{"compound": "NiPd14Zn", "space_group": "Amm2", "method": "DFT (r2SCAN)", "heat of formation [eV atom⁻¹]": -0.1}